Simulation summary

rhombohedral Rb2Mn3Br8 (#166) was studied in r2SCAN+U+rVV10, where its volume equals 32.8 Å³/atom.